Calculated properties

Compound, Space group, System, Method, Remark, Result
Ti5TaSb2, P-4m2, -1% uniaxial strain along [001], MACE-MPA-0 (machine-learned potential), -, atomic volume 17.5 Å³ per atom
MgSrCaFeO6, F-43m, -, DFT (LDA), doubtful: the smearing may have much effect on the result, magnetic moment per atom 0.39 Bohr magnetons per atom
HfZrTiSiS8, I-4, -, DFT-PBEsol, -, crystal density 4.442 g/cm3; average nearest-neighbor distance 2.298 Å; length of lattice vector a 5.937 Å; c-axis lattice parameter 12.77 Å; first-shell ⟨d⟩ at the S site 2.409 Å
HfS2Br2, C2/m, -, HSE06+D3, -, calculated band gap 2.61 eV
Fe4IrGa5, P4/mmm, -, DFT-PBEsol, -, length of lattice vector a 2.898 Å; c-axis lattice parameter 14.35 Å; crystal density 10.53 g/cm3; average nearest-neighbor distance 2.488 Å
AgH4WNS4, I-4, -, HSE06+BSE, -, binding energy of the first direct exciton 0.894 eV; optical gap (lowest bright exciton) 2.176 eV; energy at which optical absorption first reaches 10 per micrometre 2.199 eV
PbSn4Se5, R-3m, -, DFT-r2SCAN, -, crystal density 6.455 g/cm3; average nearest-neighbor distance 3.018 Å; length of lattice vector a 4.278 Å; c-axis lattice parameter 52.44 Å; average nearest-neighbor distance at the 6-coordinate Se site 3.026 Å
Na3MnCl5, I4/mcm, -, DFT-PBEsol, -, min. optical phonon freq. at Γ (imag. as negative) -72.11 cm^-1
SnGeSi4N8, I-4, -, DFT-r2SCAN, -, polycrystalline shear wave velocity 5.175 km s⁻¹; Debye temperature from elastic constants 779.6 K
aluminum niobate, P2/c, -, DFT-r2SCAN, -, crystal density 5.078 g/cm3; average nearest-neighbor distance 1.890 Å; length of lattice vector a 4.540 Å; b 5.447 Å; c-axis lattice parameter 4.866 Å; lattice angle β of the conventional cell 91.90 degrees
FePt3Cd2, P4/mmm, on the lattice of FePt3Zn2, WC, -, density of electronic states g(E) within roughly 0.2 eV on either side of the Fermi level 0.562 states/eV per atom; spin polarization near the Fermi level -50.00 %; maximum site-projected spin moment 2.986 Bohr magnetons
ordered Zr0.5Ti0.5Co, Fm-3m, -2.4% biaxial strain in the (111) plane, MS2, -, density of electronic states g(E) within roughly 0.2 eV on either side of the Fermi level 0.622 states/eV per atom; mean Fermi velocity ⟨vF⟩ 3.319 10⁵ m/s; spin polarization near the Fermi level 56.66 %; maximum site-projected spin moment 1.274 Bohr magnetons